Calculated properties

RPBE-D3//r2SCAN+rVV10 predicts that ZnEt2 adsorbed on chlorinated monoclinic HfO2(-111), with 2.3 terminal Cl and 6.9 bridging Cl per nm² (adsorbed without dissociation, 0.76/nm²) (remark: not checked against measurements) has a ΔE_ads (negative means binding) of -0.53 eV.
optB88-vdW//rev-vdW-DF2 gives CH3CHO adsorbed on the Ru(0001) surface (remark: the same calculation in rev-vdW-DF2 missed its lab check) a binding energy to the surface (negative if bound) of -1.21 eV and a formation energy referenced to gas-phase CH4, H2O and H2 of 1.27 eV.
ωB97M-V//r2SCAN+rVV10 predicts that H2S adsorbed on a bare InAs(110) slab (adsorbed without dissociation, 0.64/nm²) (remark: the same calculation in r2SCAN+rVV10 missed its lab check) has a ΔE_ads (negative means binding) of -0.73 eV.
RPBE-D3//r2SCAN+rVV10 gives MgCp2 adsorbed on Si(110), with one H on each top Si atom (adsorbed without dissociation, 0.80/nm²) (remark: not checked against measurements) a ΔE_ads (negative means binding) of -0.33 eV.
ωB97M-V//r2SCAN+rVV10 predicts that AlMe2Cl adsorbed on amorphous SiO2 with 4.1 OH per nm² (adsorbed without dissociation, 0.69/nm²) (remark: the same calculation in r2SCAN+rVV10 missed its lab check; one small patch, and a learned potential made the glass; counts from the monomer, though the vapour can be largely dimers; the surface is metastable, as it has a lower form) has a ΔE_ads (negative means binding) of -1.50 eV.
r2SCAN+rVV10//rev-vdW-DF2 gives BH3 adsorbed on the Rh(111) surface (remark: the same calculation in rev-vdW-DF2 missed its lab check; the slab's lower magnetic state isn't used) a binding energy to the surface (negative if bound) of -3.05 eV.
RPBE//rev-vdW-DF2 gives CH3C(CH2)CH3 on Al-terminated gamma-TiAl(110) (remark: the same calculation in rev-vdW-DF2 missed its lab check) a binding energy to the surface (negative if bound) of 0.09 eV and an E_form using CH4 gas and H2 gas as references of 3.76 eV.
RPBE//rev-vdW-DF2 predicts that MoF6 adspecies on the Si termination of Mo3Si(110) (remark: the same calculation in rev-vdW-DF2 missed its lab check) has a binding energy to the surface (negative if bound) of -1.26 eV and a reaction energy of formation from solid molybdenum, gaseous HF and gaseous H2 of -2.40 eV.
r2SCAN+rVV10//rev-vdW-DF2 predicts that AlI3 on the Al/Ni-terminated (110) surface of NiAl (remark: the same calculation in rev-vdW-DF2 missed its lab check) has a binding energy to the surface (negative if bound) of -2.22 eV and a reaction energy of formation from solid aluminum, gaseous HI and gaseous H2 of -5.06 eV.
r2SCAN+rVV10//rev-vdW-DF2 gives adsorbed SiI3N(C(CH3)(NCH(CH3)2))(CH(CH3)2) on CoSi2(110) (Co/Si termination) (remark: the same calculation in rev-vdW-DF2 missed its lab check; a lower, chelated state may have been missed) a binding energy to the surface (negative if bound) of -0.95 eV and a formation energy with respect to gaseous CH4, NH3, SiH4, HI and H2 of 3.97 eV.
RPA+rSE@PBEsol//r2SCAN+rVV10 predicts that H2O on H-terminated 4H-SiC(000-1), all top-layer C dangling bonds capped by H (adsorbed without dissociation, 1.02/nm²) (remark: not checked against measurements) has a ΔE_ads (negative means binding) of -0.14 eV.
RPBE//rev-vdW-DF2 gives MoOCl3 on Mo(110) with 5.3 preadsorbed Cl atoms per nm² (in-plane cell area 1.12 nm²) (remark: the same calculation in rev-vdW-DF2 missed its lab check on clean surfaces; the layer rearranges into a higher form than its reference, and a lower one may exist; it may split as it lands) a binding energy to the surface (negative if bound) of -1.33 eV.
rev-vdW-DF2 gives HCOOH adsorbed on the Ni(111) surface (remark: this method missed its lab check) a binding energy to the surface (negative if bound) of -0.67 eV and a formation energy referenced to gas-phase H2O, CH4 and H2 of 1.30 eV.
rev-vdW-DF2 predicts that SiI4 adsorbed on Si-terminated PtSi(011) (axes b < a < c) (remark: this method missed its lab check; a pose with a barely broken bond is lower; some starts fell apart, so it may be short-lived) has a binding energy to the surface (negative if bound) of -0.72 eV and a formation energy referenced to gas-phase HI, SiH4 and H2 of -3.38 eV.
rev-vdW-DF2//r2SCAN+rVV10 gives atomic F on the H-terminated Ge(110) surface, with every outermost Ge atom capped by one H (surface coverage 0.74 /nm²) (remark: not checked against measurements; at best metastable, as a reacted form is lower in r2SCAN+rVV10; a bond of the surface opens) a ΔE_ads (negative means binding) of -3.11 eV and an E(adsorbate/surface) − E(surface) − ½E(F2) of -1.93 eV.
rev-vdW-DF2//r2SCAN+rVV10 predicts that dicobalt hexacarbonyl tert-butylacetylene adsorbed on bare α-Al2O3(0001) (adsorbed without dissociation, 0.73/nm²) (remark: not checked against measurements; a bond of the surface opens) has a ΔE_ads (negative means binding) of -1.83 eV.
RPBE-D3//r2SCAN+rVV10 gives O2 on mixed F/NH-terminated β-Si3N4(0001), 6.0 F and 6.0 NH per nm² (adsorbed without dissociation, 0.67/nm²) (remark: not checked against measurements) a ΔE_ads (negative means binding) of -0.12 eV.
ωB97M-V//r2SCAN+rVV10 predicts that AlEt3 adsorbed on hydroxylated monoclinic ZrO2(-111), with 4.5 bridging OH per nm² (adsorbed without dissociation, 0.75/nm²) (remark: not checked against measurements; counts from the monomer, though the vapour can be largely dimers; a bond of the surface opens) has a ΔE_ads (negative means binding) of -2.29 eV.
optB88-vdW//rev-vdW-DF2 predicts that AlClI2 on the Al/Rh-terminated (110) surface of RhAl (remark: the same calculation in rev-vdW-DF2 missed its lab check; a pose with a barely broken bond is lower; some starts fell apart, so it may be short-lived) has a binding energy to the surface (negative if bound) of -2.53 eV and a ΔE_form (ref. Al(s), HCl(g), HI(g), H2(g)) of -5.58 eV.
r2SCAN+rVV10 predicts that SiMe3(NMe2) adsorbed on bare In0.5Ga0.5As(110) (adsorbed without dissociation, 0.69/nm²) (remark: this method missed its lab check; the alloy is an ordered stand-in) has a ΔE_ads (negative means binding) of -1.15 eV.
RPBE//rev-vdW-DF2 predicts that adsorbed SiH3N(C(CH3)(NCH(CH3)2))(CH(CH3)2) on CoSi(100) (Co/Si termination) (remark: the same calculation in rev-vdW-DF2 missed its lab check; some starts fell apart, so it may be short-lived) has a binding energy to the surface (negative if bound) of -0.24 eV and a ΔE_f [CH4(g)/NH3(g)/SiH4(g)/H2(g) reference] of 8.07 eV.
RPBE-D3//r2SCAN+rVV10 gives Hf(NEtMe)4 adsorbed on a free monolayer of MoS2 (adsorbed without dissociation, 0.72/nm²) (remark: not checked against measurements) a ΔE_ads (negative means binding) of -0.97 eV.
r2SCAN+rVV10 predicts that CO adsorbed on the chlorine-terminated Si0.5Ge0.5(100) surface with a (2×1) dimer reconstruction and a single Cl on each dimer atom (adsorbed without dissociation, 0.82/nm²) (remark: not checked against measurements; one random arrangement of the alloy) has a ΔE_ads (negative means binding) of -0.10 eV.
optB88-vdW//rev-vdW-DF2 gives CH3CN adsorbed on the Ir(111) surface (remark: the same calculation in rev-vdW-DF2 missed its lab check) a binding energy to the surface (negative if bound) of -1.23 eV and a formation energy referenced to gas-phase CH4, NH3 and H2 of 2.07 eV.